Computed values

Calculations on indium(III) arsenate in I-4 with HSE06 hybrid DFT yield a computed bandgap of 4.64 eV.

With r2SCAN meta-GGA, we obtain for Be3NiPd2 in P-3m1 an average volume per atom of 10.4 Å3/atom.

Calculations on KAlTe2 in I4/mcm with r2SCAN+rVV10 yield a pressure derivative of the average refractive index (dn/dP) of 46.10 10⁻³ per GPa, a highest photoelastic stress coefficient of 32.1 per TPa, a maximum M2 (longitudinal acoustic mode) of 69.64 10⁻¹⁵ s³/kg and a largest Brillouin scattering figure of merit n⁷p²/ρv of 1367.7 10⁻⁹ m² s/kg.

Calculations on mercury(II) chromate in Cmcm with r2SCAN+rVV10 yield a ground-state exciton binding energy including lattice screening of 0.3078 eV, a phonon-screened radius of the lowest exciton of 3.2 Å, a relative lowering of the ground-state exciton binding energy by lattice polarization of 37 % and a phonon energy ħω below which 90% of the lattice screening arises of 122 meV.

Calculations on NiZn in I41/amd with r2SCAN meta-GGA yield a phonon-limited resistivity at 300 K along the most conductive direction (r2SCAN) of 5.89 μΩ-cm, a resistivity anisotropy ρ_max/ρ_min (r2SCAN) of 1.04, a ρph(77 K) from Ziman's formula with r2SCAN of 0.94 μΩ-cm, a temperature coefficient of resistivity (TCR) due to electron-phonon scattering at 300 K, calculated with r2SCAN of 0.36 % per K, a Drude scattering time τ at 300 K of 20.7 fs and a Drude plasma frequency calculated with r2SCAN of 6.24 eV.

Calculations on RbIO2F2 in P21 with r2SCAN+rVV10 yield a total magnetic moment per atom of 0.00 μB per atom.

With r2SCAN meta-GGA, we obtain for Nb2ReTi in Fm-3m a total magnetic moment per atom of 0.00 μB per atom.

Calculations on Tm2MgGe2 in P4/mbm with r2SCAN meta-GGA yield a formation energy per atom of -0.85 eV/atom.